Simulation summary

* wurtzite AlN co-doped with Mg (8.33% of cation sites) and Hf (8.33% of cation sites), (0001) film, ε_xx = ε_yy = +2%, single SQS cell (Al₄₀Mg₄Hf₄N₄₈): r²SCAN+rVV10 average Bader charge of Al 2.49 e, average Bader charge of Mg 1.70 e, average Bader charge of Hf 2.34 e, average Bader charge of N -2.42 e
* zinc-blende-type AlN alloyed with Zn and Si at cation fractions of 8.33% and 8.33%, respectively, cell and ions relaxed to zero stress, single Al₄₀Zn₄Si₄N₄₈ SQS cell: r²SCAN+rVV10 average Bader charge of Al 2.49 e, average Bader charge of Si 3.14 e, average Bader charge of Zn 1.08 e, average Bader charge of N -2.43 e
* (Zn, O)-codoped rock-salt Al₀.₇₅Sc₀.₂₅N with 8.33% of the cations replaced by Zn and 8.33% of the anions by O, cell and ions relaxed to zero stress, single Al₃₂Sc₁₂Zn₄N₄₄O₄ SQS cell: r²SCAN+rVV10 average Bader charge of Al 2.53 e, average Bader charge of Sc 1.90 e, average Bader charge of Zn 1.18 e, average Bader charge of N -2.31 e, average Bader charge of O -1.67 e
* zinc blende AlN with Ca on 18.8% of the cation sites and compensating vacancies on 6.25% of the N sites, stress-free, one quasi-random Al39Ca9N45 cell: r²SCAN+rVV10 average Bader charge of Al 2.47 e, average Bader charge of Ca 1.42 e, average Bader charge of N -2.42 e
* layered hexagonal (held flat) AlN with Sc on 33.3% of the cation sites, clamped to the wurtzite phase's (0001) plane at -2% biaxial strain, one quasi-random Al32Sc16N48 cell: r²SCAN+rVV10 average Bader charge of Al 2.52 e, average Bader charge of Sc 1.84 e, average Bader charge of N -2.29 e
* (Zn, Ta)-codoped AlN in the rocksalt structure (16.7% and 8.33% of cation sites, respectively), cell and ions relaxed to zero stress, single Al₃₆Zn₈Ta₄N₄₈ SQS cell: r²SCAN+rVV10 average Bader charge of Al 2.54 e, average Bader charge of Ta 2.65 e, average Bader charge of Zn 1.20 e, average Bader charge of N -2.32 e
* wurtzite AlN co-doped with Mg (25% of cation sites) and Ta (12.5% of cation sites), (0001) film, ε_xx = ε_yy = -1%, single SQS cell (Al₃₀Mg₁₂Ta₆N₄₈): r²SCAN+rVV10 average Bader charge of Al 2.49 e, average Bader charge of Ta 2.50 e, average Bader charge of Mg 1.69 e, average Bader charge of N -2.30 e
* wurtzite AlN with Sc on 41.7% of the cation sites, (0001) film at -1% biaxial strain, one quasi-random Al28Sc20N48 cell: r²SCAN+rVV10 average Bader charge of Al 2.49 e, average Bader charge of Sc 1.88 e, average Bader charge of N -2.23 e
* layered hexagonal Al₀.₇₅Sc₀.₂₅N doped with 8.33 cat% B, held flat, lattice-matched in plane to wurtzite (0001), biaxially strained by +3%, one SQS supercell (Al₃₂Sc₁₂B₄N₄₈): r²SCAN+rVV10 average Bader charge of Al 2.51 e, average Bader charge of B 2.23 e, average Bader charge of Sc 1.88 e, average Bader charge of N -2.33 e
* wurtzite Al₀.₆₇Sc₀.₃₃N with germanium substituted on 18.8% of cation sites and a compensating cation-vacancy concentration of 6.25% of cation sites, cell and ions relaxed to zero stress, single Al₂₀Sc₁₆Ge₉N₄₈ SQS cell: r²SCAN+rVV10 average Bader charge of Al 2.49 e, average Bader charge of Sc 1.89 e, average Bader charge of Ge 2.06 e, average Bader charge of N -2.05 e
* Y-doped wurtzite AlN with Y on 16.7% of cation sites, (0001) film, ε_xx = ε_yy = -1%, single SQS cell (Al₄₀Y₈N₄₈): r²SCAN+rVV10 average Bader charge of Al 2.49 e, average Bader charge of Y 1.97 e, average Bader charge of N -2.40 e
* hafnium-doped, cation-deficient AlN, hexagonal BN-like polymorph with planarity enforced, 12.5% dopant and 4.17% compensating vacancies on cation sites, cell and ions relaxed to zero stress, single Al₄₀Hf₆N₄₈ SQS cell: r²SCAN+rVV10 average Bader charge of Al 2.52 e, average Bader charge of Hf 2.36 e, average Bader charge of N -2.40 e
* Mg-Ta co-doped h-BN-like AlN (16.7% Mg, 8.33% Ta of cation sites), constrained to be planar, lattice-matched in plane to wurtzite (0001), biaxially strained by +3%, one SQS supercell (Al₃₆Mg₈Ta₄N₄₈): r²SCAN+rVV10 average Bader charge of Al 2.52 e, average Bader charge of Mg 1.70 e, average Bader charge of Ta 2.55 e, average Bader charge of N -2.39 e
* wurtzite Al0.75Sc0.25N with Ga on 8.33% of the cation sites, (0001) film at +3% biaxial strain, one quasi-random Al32Sc12Ga4N48 cell: r²SCAN+rVV10 average Bader charge of Al 2.49 e, average Bader charge of Ga 1.64 e, average Bader charge of Sc 1.90 e, average Bader charge of N -2.27 e
* rock-salt Al₀.₈₃Sc₀.₁₇N doped with 8.33 at.% Lu (cation basis), cell and ions relaxed to zero stress, single Al₃₆Sc₈Lu₄N₄₈ SQS cell: r²SCAN+rVV10 average Bader charge of Al 2.53 e, average Bader charge of Sc 1.89 e, average Bader charge of Lu 1.94 e, average Bader charge of N -2.37 e
* layered hexagonal (held flat) AlN with O on 12.5% of anion sites and compensating vacancies on 4.17% of cation sites, relaxed lattice, Al₄₆N₄₂O₆ simulation cell: r²SCAN+rVV10 average Bader charge of Al 2.53 e, average Bader charge of N -2.52 e, average Bader charge of O -1.75 e
* wurtzite AlN co-doped with Ca (12.5% of cation sites) and Si (12.5% of cation sites), cell and ions relaxed to zero stress, single Al₃₆Ca₆Si₆N₄₈ SQS cell: r²SCAN+rVV10 average Bader charge of Al 2.49 e, average Bader charge of Si 3.13 e, average Bader charge of Ca 1.42 e, average Bader charge of N -2.44 e
* Sc-doped wurtzite AlN with Sc on 8.33% of cation sites, (0001) film, ε_xx = ε_yy = -2%, single SQS cell (Al₄₄Sc₄N₄₈): r²SCAN+rVV10 average Bader charge of Al 2.50 e, average Bader charge of Sc 1.87 e, average Bader charge of N -2.45 e
* wurtzite AlN with Ca on 8.33% of the cation sites and V on 4.17% of the cation sites, stress-free, one quasi-random Al42Ca4V2N48 cell: r²SCAN+rVV10 average Bader charge of Al 2.50 e, average Bader charge of Ca 1.43 e, average Bader charge of V 2.00 e, average Bader charge of N -2.38 e
* antipolar o-ZrO₂ (Pbca) containing 6.25% Al and 6.25% Y on a cation basis plus compensating V_O on 3.12% of the O sublattice, cell and ions relaxed to zero stress, single Zr₂₈Al₂Y₂O₆₂ SQS cell: r²SCAN+rVV10 average Bader charge of Al 2.60 e, average Bader charge of Zr 2.68 e, average Bader charge of Y 2.25 e, average Bader charge of O -1.37 e
* zinc-blende-type AlN alloyed with Mg and Ta at cation fractions of 25% and 12.5%, respectively, cell and ions relaxed to zero stress, single Al₃₀Mg₁₂Ta₆N₄₈ SQS cell: r²SCAN+rVV10 average Bader charge of Al 2.48 e, average Bader charge of Ta 2.46 e, average Bader charge of Mg 1.69 e, average Bader charge of N -2.28 e
* antipolar o-ZrO₂ (Pbca) containing 6.25% Al and 3.12% Ce on a cation basis plus compensating V_O on 1.56% of the O sublattice, cell and ions relaxed to zero stress, single Zr₂₉Al₂CeO₆₃ SQS cell: r²SCAN+rVV10 average Bader charge of Al 2.59 e, average Bader charge of Zr 2.68 e, average Bader charge of Ce 2.41 e, average Bader charge of O -1.36 e
* P21/c monoclinic phase of Hf₀.₅Zr₀.₅O₂ with Al dopants at 12.5% of cation sites and charge-neutralizing O vacancies at 3.12% of sites, cell and ions relaxed to zero stress, single Hf₁₄Zr₁₄Al₄O₆₂ SQS cell: r²SCAN+rVV10 average Bader charge of Al 2.60 e, average Bader charge of Hf 2.71 e, average Bader charge of Zr 2.67 e, average Bader charge of O -1.38 e
* antipolar Pbca phase of ZrO₂ with Al substituted on 6.25% of the cation sites and 1.56% of the O sites vacant for charge compensation, polar-phase (001) in-plane lattice, ε_∥ = -1%, this phase in its lowest-energy epitaxial orientation, single quasirandom Zr₃₀Al₂O₆₃ supercell: r²SCAN+rVV10 average Bader charge of Al 2.59 e, average Bader charge of Zr 2.69 e, average Bader charge of O -1.36 e
* wurtzite AlN co-doped with Li (8.33% of cation sites) and Si (16.7% of cation sites), cell and ions relaxed to zero stress, single Al₃₆Si₈Li₄N₄₈ SQS cell: r²SCAN+rVV10 average Bader charge of Al 2.50 e, average Bader charge of Si 3.15 e, average Bader charge of Li 0.87 e, average Bader charge of N -2.47 e
* t-ZrO₂:Al (P42/nmc) with 6.25% Al on the cation sublattice and 1.56% charge-compensating V_O on the O sublattice, cell and ions relaxed to zero stress, single Zr₃₀Al₂O₆₃ SQS cell: r²SCAN+rVV10 average Bader charge of Al 2.58 e, average Bader charge of Zr 2.69 e, average Bader charge of O -1.36 e
* wurtzite AlN co-doped with Be (8.33% of cation sites) and Ge (8.33% of cation sites), cell and ions relaxed to zero stress, single Al₄₀Be₄Ge₄N₄₈ SQS cell: r²SCAN+rVV10 average Bader charge of Al 2.50 e, average Bader charge of Be 1.73 e, average Bader charge of Ge 2.07 e, average Bader charge of N -2.40 e
* aluminum-doped HfO₂ in the polar Pca2_1 phase, Al on 12.5% of cation sites with compensating V_O on 3.12% of O sites, (111) film, ε_xx = ε_yy = -2%, single SQS cell (Hf₂₈Al₄O₆₂): r²SCAN+rVV10 (remark: a more distorted form of the stress-free polar phase is lower) average Bader charge of Al 2.59 e, average Bader charge of Hf 2.72 e, average Bader charge of O -1.39 e
* Ga-doped wurtzite Al₀.₆₇Sc₀.₃₃N with Ga on 8.33% of cation sites, (0001) film, ε_xx = ε_yy = -2%, single SQS cell (Al₂₈Sc₁₆Ga₄N₄₈): r²SCAN+rVV10 average Bader charge of Al 2.50 e, average Bader charge of Sc 1.87 e, average Bader charge of Ga 1.64 e, average Bader charge of N -2.22 e
* Mg-Zr co-doped h-BN-like AlN (4.17% Mg, 4.17% Zr of cation sites), constrained to be planar, cell and ions relaxed to zero stress, single Al₄₄Mg₂Zr₂N₄₈ SQS cell: r²SCAN+rVV10 average Bader charge of Al 2.52 e, average Bader charge of Mg 1.71 e, average Bader charge of Zr 2.32 e, average Bader charge of N -2.48 e
* P21/c monoclinic phase of Hf₀.₅Zr₀.₅O₂ with Al dopants on 9.38% of cation sites and P co-dopants on 9.38%, cell and ions relaxed to zero stress, single Hf₁₃Zr₁₃Al₃P₃O₆₄ SQS cell: r²SCAN+rVV10 average Bader charge of Al 2.60 e, average Bader charge of Hf 2.72 e, average Bader charge of Zr 2.68 e, average Bader charge of P 3.87 e, average Bader charge of O -1.40 e
* wurtzite AlN co-doped with Ca (16.7% of cation sites) and Hf (16.7% of cation sites), (0001) film, ε_xx = ε_yy = -3%, single SQS cell (Al₃₂Ca₈Hf₈N₄₈): r²SCAN+rVV10 average Bader charge of Al 2.49 e, average Bader charge of Ca 1.42 e, average Bader charge of Hf 2.28 e, average Bader charge of N -2.28 e